Simulation summary

crystal; symmetry; system; theory; remark; result
Au2HgF8; P4/mcc; 300 K; r²SCAN; -; "wavenumber below which modes carry 50% of the heat in a polycrystal with 100 nm grains 34 cm^-1; wavenumber below which modes carry 90% of the heat in a polycrystal with 100 nm grains 165 cm^-1"
Ta2Cr2O11; R-3m; -; r2SCAN+rVV10; -; "shortest Cr–O bond length 1.57 Å; shortest Ta–O bond length 1.90 Å"
AgCsBr2; Cmcm; -; r2SCAN+rVV10; -; "square root of the per-axis mean-square displacement (MSD) of Cs at 298 K 0.174 Å; square root of the per-axis mean-square displacement (MSD) of Ag at 298 K 0.190 Å; square root of the per-axis mean-square displacement (MSD) of Br at 298 K 0.165 Å"
MgCu2SiSe2S2; C2; p-type transport; HSE06 + spin-orbit coupling; -; "thermopower S with 1e+18 carriers/cm³ at 900 K 781 μV K⁻¹; thermopower S with 1e+19 carriers/cm³ at 900 K 583 μV K⁻¹; thermopower S with 1e+20 carriers/cm³ at 900 K 387 μV K⁻¹; thermopower S with 1e+21 carriers/cm³ at 900 K 207 μV K⁻¹"
YAsO3; R3m; 600 K; r²SCAN; -; "a-axis lattice thermal conductivity 4.1 W/(m·K); phonon thermal conductivity along b 4.1 W/(m·K); lattice thermal conductivity κl in the c direction 2.8 W/(m·K)"
GaSi23; Pm-3n; 600 K; r²SCAN; "metallic, and in good metals electrons carry most of the heat; the lattice part leaves out scattering by electrons, so may be too high"; "lattice thermal conductivity κL 2.4 W/(m·K); isotopically pure κph 2.4 W/(m·K); lattice thermal conductivity κL for 100 nm grains 2.1 W/(m·K); lattice thermal diffusivity 1.4 mm²/s; constant-volume volumetric heat capacity ρc_v 1.78 MJ/(m³ K); anharmonic linewidth/frequency (heat-capacity-weighted, %) 7.5"
Bi2Sr5Te2S6; P-3m1; p-type transport; r2SCAN + spin-orbit coupling; The undoped crystal's own electrons and holes change the coefficient by 10 μV/K or more up to 10¹⁸ per cm³ at 600 K and up to 10¹⁹ at 900 K, and the second set's often at heavier doping and lower temperature too. Those values, of which some even have their sign reversed, hang on the gap, and on giving electrons and holes the same relaxation time. r2SCAN usually makes a gap too narrow. HSE06 gives these bands a gap of 0.61 eV; "thermopower S with 1e+18 carriers/cm³ at 600 K 339 μV K⁻¹; thermopower S with 1e+19 carriers/cm³ at 600 K 266 μV K⁻¹; thermopower S with 1e+20 carriers/cm³ at 600 K 97 μV K⁻¹; thermopower S with 1e+21 carriers/cm³ at 600 K 43 μV K⁻¹"
AgBSe2; I-42d; -; r²SCAN; -; "frequency ω of the strongest infrared-active mode 578 cm^-1; absolute infrared intensity of the most intense band 481 km/mol; combined IR intensity of all vibrational modes 1098 km/mol; highest infrared-active longitudinal optical mode frequency 596 cm^-1"
Ag2YSbS4; P2/m; p-type transport; HSE06 + spin-orbit coupling; -; maximum S²σ/τ at 300 K for abs(S) ≥ 100 μV/K 15 ×10¹⁰ W/(m K² s)
VNiMg14O16; P4/mmm; 300 K; r2SCAN+U; -; "κL ∥ a (within one 100 nm grain) 13 W/(m·K); b-axis κph within one 100 nm crystallite 13 W/(m·K); κL along c in a single 100 nm grain 16 W/(m·K)"
InPSeS3; P1; -; r2SCAN+rVV10 and r2SCAN; -; "electron Fröhlich coupling constant 1.70; Eb (electron polaron) 46 meV; electron polaron effective mass 1.6 m_e; Frohlich coupling strength for holes 1.41; polaron binding energy Ep (holes) 38 meV; polaron-renormalized hole effective mass 1.0 m_e"
trititanium pentoxide (Ti3O5); C2/m; 600 K; r2SCAN+U; -; "cubic force at classical thermal amplitudes (% of harmonic) 22; percentage contribution of four-phonon processes to the scattering of heat-carrying phonons 13; percentage contribution of tunneling to thermal conductivity 19"
paulmooreite (Pb2As2O5); -; -; r²SCAN; -; "average self-force constant of Pb 111 N/m; average self-force constant of As 399 N/m; average self-force constant of O 184 N/m"
Ti3Sc4O12; P1; -; r²SCAN; -; "NLO coefficient d_powder 4.25 pm/V; max. d_SHG (all polarizations parallel) 8.10 pm/V; Miller's ratio 0.051 pm/V"
CuGeSiP3; Cm; -; r²SCAN; -; formation energy -0.20 eV/atom
Sn2ZrO6; P-31m; p-type transport; HSE06 + spin-orbit coupling; -; "maximum power factor per unit relaxation time (PF/τ) at 300 K 29 ×10¹⁰ W/(m K² s); maximum power factor per unit relaxation time (PF/τ) at 600 K 50 ×10¹⁰ W/(m K² s); maximum power factor per unit relaxation time (PF/τ) at 900 K 55 ×10¹⁰ W/(m K² s)"